Formula & Symmetry & Method & Heat of formation [eV/atom] \\
\hline
Zn$_2$ZrO$_4$ & Imma, #74 & HSE & -2.32 \\